DFT results

monoclinic HfO<sub>2</sub>, Ta at an interstitial site, total magnetization (μB): 0 for q = +1, 1 for q = 0 by DFT-HSE06 (remark: such values missed their lab check) => Franck–Condon shift d<sub>FC</sub> in charge state +1, from the geometry of charge state 0 0.82 eV, Huang–Rhys factor in charge state +1, starting from the geometry of charge state 0 30, effective vibrational quantum ħΩ at charge +1 along the generalized coordinate Q between charge states +1 and 0 21 meV, Franck–Condon shift d<sub>FC</sub> in charge state 0, from the geometry of charge state +1 1.27 eV, Huang–Rhys factor in charge state 0, starting from the geometry of charge state +1 44, effective vibrational quantum ħΩ at charge 0 along the generalized coordinate Q between charge states +1 and 0 24 meV
beta-N<sub>4</sub>Si<sub>3</sub> in P6<sub>3</sub>/m, No. 176, Si-site Sb, total spin moment of 1 μB in the 0 charge state and 0 μB in the -1 charge state, with a metastable structure in the -1 charge state by DD-r2SCAN (remark: one charge is never the lowest (negative U); such values missed their lab check) => Franck–Condon shift d<sub>FC</sub> in charge state 0, from the geometry of charge state -1 1.16 eV, Huang–Rhys factor in charge state 0, starting from the geometry of charge state -1 30, effective vibrational quantum ħΩ at charge 0 along the generalized coordinate Q between charge states 0 and -1 33 meV, Franck–Condon shift d<sub>FC</sub> in charge state -1, from the geometry of charge state 0 1.19 eV, Huang–Rhys factor in charge state -1, starting from the geometry of charge state 0 27, effective vibrational quantum ħΩ at charge -1 along the generalized coordinate Q between charge states 0 and -1 39 meV
α-GaN, Ga-site Rh, total magnetization (μB): 1 for q = +1, 2 for q = 0 by DFT-r2SCAN (remark: such values missed their lab check) => Franck–Condon shift d<sub>FC</sub> in charge state +1, from the geometry of charge state 0 0.50 eV, Huang–Rhys factor in charge state +1, starting from the geometry of charge state 0 11, effective vibrational quantum ħΩ at charge +1 along the generalized coordinate Q between charge states +1 and 0 40 meV, Franck–Condon shift d<sub>FC</sub> in charge state 0, from the geometry of charge state +1 0.54 eV, Huang–Rhys factor in charge state 0, starting from the geometry of charge state +1 11, effective vibrational quantum ħΩ at charge 0 along the generalized coordinate Q between charge states +1 and 0 41 meV
α-quartz SiO2 in P3221, vacancy of Si, net spin 1 μB at charge -3 and 0 μB at charge -4, in a metastable form at charge -3 by DFT-HSE06 (remark: an unsure charge correction; such values missed their lab check) => Franck–Condon shift d<sub>FC</sub> in charge state -3, from the geometry of charge state -4 0.98 eV, Huang–Rhys factor in charge state -3, starting from the geometry of charge state -4 18, effective vibrational quantum ħΩ at charge -3 along the generalized coordinate Q between charge states -3 and -4 42 meV, Franck–Condon shift d<sub>FC</sub> in charge state -4, from the geometry of charge state -3 1.36 eV, Huang–Rhys factor in charge state -4, starting from the geometry of charge state -3 25, effective vibrational quantum ħΩ at charge -4 along the generalized coordinate Q between charge states -3 and -4 47 meV
alpha-Al2O3 in R-3c, Ir on Al's site, net spin 1 μB at charge -1 and 2 μB at charge -2 by HISS (remark: one charge is never the lowest (negative U); the spin is unsure; from an extrapolated curve; such values missed their lab check) => Franck–Condon shift d<sub>FC</sub> in charge state -1, from the geometry of charge state -2 1.98 eV, Huang–Rhys factor in charge state -1, starting from the geometry of charge state -2 42
monoclinic indium gallium zinc oxide InGaZnO<sub>4</sub> in P2/m, No. 10, missing In atom, ordered cation arrangement, at the In site with 6 O nearest neighbours, mean distance 2.19 Å, net magnetization 1 μB in charge state -2 and 0 μB in charge state -3 by DFT-HSE06 (remark: such values missed their lab check) => Franck–Condon shift d<sub>FC</sub> in charge state -2, from the geometry of charge state -3 0.90 eV, Huang–Rhys factor in charge state -2, starting from the geometry of charge state -3 27, effective vibrational quantum ħΩ at charge -2 along the generalized coordinate Q between charge states -2 and -3 27 meV, Franck–Condon shift d<sub>FC</sub> in charge state -3, from the geometry of charge state -2 1.22 eV, Huang–Rhys factor in charge state -3, starting from the geometry of charge state -2 33, effective vibrational quantum ħΩ at charge -3 along the generalized coordinate Q between charge states -2 and -3 33 meV
β-Ga2O3 in C2/m, As on O's site, on the O site with 3 Ga neighbours at a mean 1.87 Å, net spin 1 μB at charge +2 and 0 μB at charge +1, in a metastable form at charge +2 by DD-r2SCAN (remark: one charge is never the lowest (negative U); such values missed their lab check) => Franck–Condon shift d<sub>FC</sub> in charge state +2, from the geometry of charge state +1 1.09 eV, Huang–Rhys factor in charge state +2, starting from the geometry of charge state +1 33, effective vibrational quantum ħΩ at charge +2 along the generalized coordinate Q between charge states +2 and +1 27 meV, Franck–Condon shift d<sub>FC</sub> in charge state +1, from the geometry of charge state +2 1.32 eV, Huang–Rhys factor in charge state +1, starting from the geometry of charge state +2 34, effective vibrational quantum ħΩ at charge +1 along the generalized coordinate Q between charge states +2 and +1 33 meV
c-Si, Ge at an interstitial site, total spin moment of 1 μB in the +1 charge state and 0 μB in the 0 charge state, with a metastable structure in the 0 charge state by HISS (remark: one charge is never the lowest (negative U); such values missed their lab check) => Franck–Condon shift d<sub>FC</sub> in charge state +1, from the geometry of charge state 0 0.51 eV, Franck–Condon shift d<sub>FC</sub> in charge state 0, from the geometry of charge state +1 0.24 eV
wurtzite AlN, Al-site Zr, total magnetization (μB): 0 for q = +1, 1 for q = 0 by HISS (remark: such values missed their lab check) => Franck–Condon shift d<sub>FC</sub> in charge state +1, from the geometry of charge state 0 0.88 eV, Huang–Rhys factor in charge state +1, starting from the geometry of charge state 0 17, effective vibrational quantum ħΩ at charge +1 along the generalized coordinate Q between charge states +1 and 0 46 meV, Franck–Condon shift d<sub>FC</sub> in charge state 0, from the geometry of charge state +1 0.85 eV, Huang–Rhys factor in charge state 0, starting from the geometry of charge state +1 17, effective vibrational quantum ħΩ at charge 0 along the generalized coordinate Q between charge states +1 and 0 43 meV
4H-CSi, P-H pair (P<sub>Si</sub>–H<sub>i</sub>), at the h site of Si, total magnetic moment 0 μ_B for q = +2 and 1 μ_B for q = +1, metastable configuration for q = +2 by DFT-HSE06 (remark: one charge is never the lowest (negative U); the pair isn't bound at some charges; such values missed their lab check) => Franck–Condon shift d<sub>FC</sub> in charge state +2, from the geometry of charge state +1 1.43 eV
zinc-blende SiGe in F-43m, interstitial vanadium (V, which isn't a vacancy), an ordered alloy, net spin 2 μB at charge +1 and 1 μB at charge 0, in a metastable form at charge +1 by HISS (remark: a lower electronic state was found; the spin is unsure; such values missed their lab check) => Franck–Condon shift d<sub>FC</sub> in charge state +1, from the geometry of charge state 0 0.12 eV, Huang–Rhys factor in charge state +1, starting from the geometry of charge state 0 6.7, effective vibrational quantum ħΩ at charge +1 along the generalized coordinate Q between charge states +1 and 0 18 meV, Franck–Condon shift d<sub>FC</sub> in charge state 0, from the geometry of charge state +1 0.10 eV, Huang–Rhys factor in charge state 0, starting from the geometry of charge state +1 5.4, effective vibrational quantum ħΩ at charge 0 along the generalized coordinate Q between charge states +1 and 0 19 meV
monoclinic ZrO2 in P21/c, Li on Zr's site, net spin 1 μB at charge -2 and 0 μB at charge -3 by DFT-HSE06 (remark: one charge is never the lowest (negative U); from an extrapolated curve; such values missed their lab check) => Franck–Condon shift d<sub>FC</sub> in charge state -2, from the geometry of charge state -3 1.25 eV, Huang–Rhys factor in charge state -2, starting from the geometry of charge state -3 28